Simulation summary

TiFe2In [P4/mmm], spins parallel by DFT (PBEsol) -> net moment 0.2 μB per atom
BaPdAgBiSb [Pma2] by r2SCAN meta-GGA -> lattice constant a 6.897 Å, lattice constant b 11.23 Å, lattice constant c 6.909 Å, density 8.466 g/cm³, mean distance to the nearest neighbour 2.931 Å, shortest distance from Pd to its first shell of neighbours 2.667 Å
WZnSi2 [I-4m2] by DFT (PBEsol) (remark: without LO-TO splitting) -> top optical phonon 292 cm⁻¹
Mg6TiO8 [Fm-3m], +2% uniaxial strain along [001] by HSE06 hybrid DFT -> computed band gap 5.5 eV
TaNbAgCo3 [R3m] by MACE-MPA-0 (machine-learned potential) -> lowest optical phonon at the zone centre (negative if imaginary) -40.46 cm⁻¹
Ca2SiTe4 [Cmmm] by HSE06 hybrid DFT -> density of states within about 0.4 eV of the Fermi level 0.119 states/eV per atom
InCuGeS3 [Ama2] by r2SCAN meta-GGA -> hole mass (harmonic mean over directions) 0.924 m_e
Ga4Al3NP6 [R3m] by GW (G0W0@HSE06) -> computed band gap 1.5 eV
ordered Ta0.5Nb0.5CoAl2 [P-4m2] by PBEsol+DMFT -> largest lasting moment of a d shell in the paramagnet 0.168 μB, largest instantaneous moment of a d shell 1.742 μB, mass enhancement of the quasiparticles 1.244
Ba2Sc2O5 [Pbam], at 6 GPa by DFT-LDA -> computed band gap 2.8 eV
TaPdTe4 [Cm] by HSEsol -> computed band gap 0.0 eV
ZrCoGe [Pnma], +1% biaxial strain in the (001) plane by DFT (PBEsol) -> density of states within about 0.4 eV of the Fermi level 0.726 states/eV per atom, energy relative to the unstrained cell 2.457 meV/atom, mean in-plane stress, positive in tension 2.506 GPa
PtNi3Si2 [P-6m2], at 4.5 GPa by SCAN -> density of states within about 0.2 eV of the Fermi level 0.511 states/eV per atom
Al5As2Sb3 [R-3m] by DFT (PBEsol) -> energy of formation -0.1 eV per atom
Ta2PdNi3Al2 [P3m1] by DFT (PBEsol) -> computed band gap 0.0 eV
SnGeSc4Te8 [R3m] by PET-MAD-S 1.6 (machine-learned potential) -> volume 33 Å³ per atom
La4SbP2Te [P2/m] by MS0 -> energy of formation -1.6 eV per atom
MgAuBi [P63/mmc] by SCAN -> volume 22 Å³ per atom
europium hydride chloride [P4/nmm] by MVS -> largest spin moment on one atom 6.625 μB
ZnInGaSe3Te [P1], P1 order with 50% unlike pairs by HSE06 hybrid DFT -> energy relative to the P1 order with 100% unlike pairs 11.88 meV/atom
Ni2GaS4 [Fd-3m] by MACE-MPA-0 (machine-learned potential) -> longitudinal speed of sound in a polycrystal 5.516 km/s, transverse speed of sound in a polycrystal 2.805 km/s, elastic Debye temperature 364.1 K
Zr8V3CrIr4 [Pm-3m] by r2SCAN meta-GGA -> net moment 0.4 μB per atom
CuP2MoSe6 [C2] by MVS -> hole mass (harmonic mean over directions) 0.968 m_e, largest spin moment on one atom 2.411 μB
Hf3Ti2S5Se5 [Cm] by HISS -> computed smallest direct gap 1.030 eV
NdCuCoP2 [I-4m2] by HSE06 hybrid DFT -> density of states within about 0.2 eV of the Fermi level 0.229 states/eV per atom, spin polarisation near the Fermi level -0.66 %, largest spin moment on one atom 2.850 μB
Co2TaN3 [C2/m] by SevenNet-0 (machine-learned potential) -> energy of formation -0.2 eV per atom
YCu2Sb [P6_3/mmc] by r2SCAN meta-GGA -> density of states within about 0.2 eV of the Fermi level 0.095 states/eV per atom
HfPd2Cu [P4/mmm] by HSE06 hybrid DFT (remark: doubtful: it includes the strain energy of another functional's geometry) -> energy of formation -0.6 eV per atom
Ca2Rh [Fm-3m] by HISS -> density of states within about 0.2 eV of the Fermi level 0.585 states/eV per atom, mean Fermi velocity 5.446 10⁵ m/s
ε-triiron nitride by DFT (PBEsol) -> net moment 1.5 μB per atom [observed: saturation moment per atom 1.49 μB (ε, 298 K)]
BaSrNiSbO6 [F-43m] by DFT (PBEsol) -> volume 12 Å³ per atom
ordered Sn0.5Ge0.3Si0.2 [Imm2] by PET-MAD-S 1.6 (machine-learned potential) -> bulk modulus 53 GPa